Calculated properties

According to LAK on r2SCAN geometries, an O atom (bonded to 2 Ga and 1 Zn; 2.97 Å from the defect) at an O vacancy holding two H (charge +2; as one H on metal and a hydroxyl; the missing O was bonded to 2 In, 1 Ga and 1 Zn; nearest metals In at 2.0 Å, Zn at 2.1 Å, Ga at 2.3 Å, In at 2.8 Å and Zn at 3.2 Å) in amorphous InGaZnO4 (remark: such values missed their lab check; a learned potential made the glass) has a ¹⁷O C_Q of 3.79 MHz.